## MoAmN3 (C2/c)
DFT (r2SCAN) results
nearest neighbours (Mo–N): 1.78 Å
nearest neighbours (Am–N): 2.33 Å

## HfNiIrSn (F-43m)
DFT (r2SCAN) results
wavelength (dip in reflectance): 740 nm
reflectance (dip in reflectance): 36 %

## ordered Rb0.5K1.5MgSn (Pm)
DFT (r2SCAN) results
distance to the next valence band: 0.26 eV

## AlHfAu2 (Fm-3m)
DFT (r2SCAN) results
permittivity at 633 nm (ε1): -5.3
permittivity at 633 nm (ε2): 24

## Sn3Hf5 (P6_3/mcm)
DFT (r2SCAN) results
interband ε2 (3 eV): 13
interband ε2 (5 eV): 9.7

## GaAu2BaGe (I-4m2)
DFT (r2SCAN) results
quadrupole coupling size (Ga): 15.6 MHz
highest NQR line (Ga): 7.79 MHz
field gradient Vzz (Ge): -6.56 ×10²¹ V/m²
field gradient's asymmetry (Ge): 0.00
quadrupole coupling size (Ge): 31.1 MHz
highest NQR line (Ge): 5.18 MHz

## SmCoSi3 (I4mm)
DFT (r2SCAN) results
elastic constant (C11): 225 GPa
elastic constant (C12): 72.5 GPa
elastic constant (C13): 80.1 GPa
elastic constant (C33): 251 GPa
elastic constant (C44): 80.6 GPa
elastic constant (C66): 74.0 GPa

## Zn6CuPd3 (P2_1/m)
DFT (r2SCAN) results
volume: 13.7 Å³ per atom

## ScPO4 (P6422)
DFT (r2SCAN) results
field gradient Vzz (O): 9.05 ×10²¹ V/m²
field gradient's asymmetry (O): 0.01
quadrupole coupling size (O): 5.60 MHz
highest NQR line (O): 1.68 MHz

## C17H23Cl2N3O2Zn (P1)
r²SCAN+rVV10 results
electron mass (along a): 2.7 m_e
electron mass (at 14° from b): 13 m_e

## CrScSr3O6 (R-3c)
r²SCAN+U results
largest spin moment within a sphere: 2.39 μB
mean spin splitting in the top 1 eV of filled states: 0.002 eV
mean spin splitting in the bottom 1 eV of empty states: 0.015 eV
best other order less best altermagnet: 0.3 meV per magnetic atom

## YLi2KCl6 (R3)
r²SCAN+SOC results
valence spin splitting: 20 meV
conduction spin splitting: 17 meV
conduction spin splitting coefficient α: 0.10 eV Å